GeTiO₄ (No. 14) | PBEsol0+SOC | calculated direct band gap 3.917 eV